DFT results

PBEsol gives Hf4 Mg3 Zr2 (space group P-1) (at 4 GPa) a lowest q = 0 optical phonon frequency ν_opt (minus sign if imaginary) of 79.66 cm^-1.
r2SCAN gives A15 V₃Sn (space group Pm-3n) ((001) biaxial strain, ε = -0.5%) a D(E) averaged from about 0.2 eV below to about 0.2 eV above E_F of 1.400 states/eV per atom, an elastic strain energy of 0.780 meV atom⁻¹ and a half-trace of the in-plane stress tensor (compression negative) of -1.480 GPa.
PBEsol gives Bi3 Cd3 Ga3 S2 Se1 (space group Cm) a D(E) averaged from about 0.4 eV below to about 0.4 eV above E_F of 0.063 states/eV per atom.
r2SCAN predicts that Cd2 K2 O1 Se2 (space group C2/m) ((010) biaxial strain, ε = -1.5%) has an average volume per atom of 24.8 A^3/atom.